formula	symmetry	case	functional	remark	result
bare, unpassivated (100) TiN	-	C atom (in C3H7Cl2Si; bonded to 2 H, C and Si) of reacted Si(nPr)Cl3 (split into C3H7Cl2Si (on Ti) and Cl (on Ti)), coverage 0.86 per nm²	r2SCAN on r2SCAN+rVV10 geometries	other products may be lower	Bader charge on C in the ground state -0.59 e
the gas-phase reaction Mo(iPr-amd)3 + H2 → MoH(iPr-amd)2 + HiPr-amd	-	iPr-amd: N,N'-diisopropylacetamidinato	PBE0-D3(BJ)	-	absolute value of the TS imaginary frequency 223 1/cm; R(H-H) at the transition state, bond breaking 0.770 Å; breaking Mo-N bond length in the transition state 2.878 Å; transition-state N-H bond length (bond being formed) 2.055 Å; transition-state Mo-H bond length (bond being formed) 2.244 Å
low-density a-InGaZnO4 (ρ = 4.75 g/cm³)	-	Ga atom (neighbours O at 1.87, 1.87 and 1.90 Å; H at 1.58 Å; nearest metal Ga at 2.81 Å; 1.58 Å from the defect) at an O vacancy holding one H (charge -1; as H on metal; the missing O was bonded to 1 Ga and 2 Zn; nearest metals Ga at 1.8 Å, Zn at 2.3 Å, Zn at 2.7 Å, In at 3.1 Å and Ga at 3.8 Å)	LAK ΔSCF on r2SCAN geometries	not checked against measurements; a learned potential made the glass; metals trap two of the electrons, and in HSE06 such forms are almost never as stable as charge +1; without the cell's charged background, about 0.2 eV higher per unit of positive charge	Ga 2p binding energy relative to the average for gallium in the defect-free film 0.60 eV
monoclinic ZrO2	-	v_O, charge 0, on the O site with 4 Zr at 2.15 to 2.27 Å, atom: Zr with 6 O at 2.05 to 2.26 Å, 2.2 Å from the defect	DFT (r2SCAN)	the vacancy's electrons may be shared out unevenly	ground-state Bader charge of Zr 2.06 e; Bader charge difference Δq of Zr (defective minus pristine crystal) -0.60 e
amorphous indium zinc oxide with an atomic In:Zn ratio of 1:1	-	Zn atom (neighbours O at 1.96, 1.98, 2.00 and 2.14 Å; H at 1.72 Å; nearest metal In at 3.06 Å; 1.72 Å from the defect) at interstitial H (charge 0; as H on metal; nearest metals Zn at 1.7 Å, Zn at 1.9 Å, Zn at 2.5 Å, Zn at 3.1 Å and Zn at 3.1 Å)	HSE06 on r2SCAN geometries	a learned potential made the glass; the structure isn't a minimum in HSE06; this form is never the stable one in HSE06	atomic s spin population ρs in the PAW sphere -0.008 electrons; p-projected spin density integrated over the atomic PAW sphere 0.005 electrons; local d spin magnetization in the PAW sphere 0.063 electrons
reaction of adsorbed CoCl2 with adsorbed BH2 to form adsorbed CoCl and BH2Cl on Co(0001)	-	-	RPBE//rev-vdW-DF2	this method puts whole depositions too far uphill	surface reaction energy ΔE, each adsorbate in its own cell 0.03 eV
hydroxylated (-111) face of monoclinic-phase HfO2 with singly coordinated OH at 2.3 nm⁻² and bridging OH at 2.3 nm⁻²	-	gain peak (mostly the O-H stretch of weakly hydrogen-bonded OH bonded to Hf) in the infrared difference spectrum (after less before, reacting groups only, field normal to the surface, 20 cm-1 line width) of the step Mo(CO)6 → Mo(CO)5* + CO, 1.3 nm² cell	r2SCAN+rVV10	such values missed their lab check in r2SCAN+rVV10; the product may have lower forms	harmonic wavenumber 3794 1/cm
P at the Σ3 (112)[1-10] symmetric tilt grain boundary in fcc Cu	-	substituting for Cu, 3.19 solute atoms per nm²	LAK + Landauer transport	the same calculation in r2SCAN missed its lab check on pure metals' clean boundaries; may not be converged	excess specific resistance relative to the clean boundary 0.278 fΩ m²; RA product 0.387 fΩ m²; average electron reflection coefficient 30.4 %; area-normalized Landauer conductance 0.7837 ×10¹⁵ S/m²
amorphous SiO2 with 4.1×10¹⁴ OH/cm²	-	MoO2Cl2 adsorbed on a full inhibitor layer of acetylacetone (enol) (bound by Hacac → C5H7O2* + H*; 0.7 per nm²), 1.45 nm² cell, gas at 10 Pa	transition-state theory on rev-vdW-DF2//r2SCAN+rVV10	not checked against measurements; one patch of a glass that a learned potential made; the slab has a lower form; with estimated vibrations	log10 of the fractional coverage of physisorbed or chemisorbed intact molecules in equilibrium with the gas at 400 °C, not counting reactions -7.3
Pt(111) slab, initially bare, with O surface coverage of 22.5 atoms per square nanometre	-	reaction H2O(g) → O(surface) + H2(g), 0.80 nm² cell	rev-vdW-DF2//r2SCAN+rVV10	r2SCAN+rVV10 missed its lab check; a rebuilt layer, which a real surface needn't reach; r2SCAN+rVV10's magnetism here may be an artefact	average ΔE of reaction over the coverage range from zero to the present coverage 1.62 eV
In-doped 3C-SiC (F-43m, 4.5×10²⁰ cm⁻³, 0.926% of C sites substituted)	-	periodic array of neutral dopants, at the undoped r2SCAN lattice, no spin-orbit coupling	TASK on r2SCAN geometries	not checked against measurements	calculated average minority-spin in-gap impurity band energy relative to the VBM 1.62 eV; calculated offset from the valence band maximum to the lower edge of the minority-spin in-gap dopant band 1.56 eV; calculated E_top − E_VBM of the minority-spin in-gap impurity band 1.70 eV; occupancy of the minority-spin in-gap impurity band 67 %; weight of the minority-spin in-gap impurity states on the In site 31 %; weight of the minority-spin in-gap impurity band on the neighbors of In 25 %
amorphous Si3N4 (NH2: 4.3 nm⁻², NH: 4.3 nm⁻²)	-	F atom (bonded to Si of the surface) of reacted hexafluorobutadiene (split into C4F5 (on N) and F (on Si)), coverage 0.86 per nm²	PBEsol ΔSCF on r2SCAN+rVV10 geometries	not checked against measurements; one small patch, and a learned potential made the glass; the surface is metastable, as it has a lower form; other products may be lower	F 1s core-level binding energy shift ΔEB referenced to F in the 1.31 Å F–C bond of the free C4F6 molecule -5.12 eV
single Al-for-W substitution 1.2 Å under the terminating Si plane of tetragonal WSi2(112)	-	-	rev-vdW-DF2	this method missed its lab check on pure metals	Al_W defect formation energy with chemical potentials from solid Al and solid W 1.99 eV; segregation energy relative to the equivalent site 5.1 Å below the surface (negative if this site is favored) -0.21 eV
ordered Hf0.5Zr0.5O2	Cmmm	Ge_Hf	r2SCAN with HSE06 band edges	the host's gap may be too narrow	E(-2/0) - E_VBM 3.83 eV; E_CBM - E(-2/0) 1.47 eV
O vacancy holding two H in amorphous In-Ga oxide (In:Ga = 3:1)	-	8 sampled sites that can trap electrons, Fermi level at the conduction band minimum	HISS	a learned potential made the glass; not checked against measurements	fraction of sites for which q = +2 is the stable charge state 100 %
3C-SiC	F-43m	migration of the Al interstitial, path: the lowest for long-range travel, charge +3	DFT-PBEsol	not checked against measurements	lowest principal value of the migration dipole tensor, P_saddle − ⟨P_ground⟩ with the ground state averaged over its orientations (positive when it dilates the lattice) -6.8 eV; middle eigenvalue of ΔP = P_saddle − ⟨P_ground state⟩, with ⟨ ⟩ the average over orientations (positive for lattice expansion) 6.7 eV; largest principal value of the saddle-point elastic dipole tensor relative to the orientationally averaged ground-state dipole tensor (positive for lattice expansion) 6.7 eV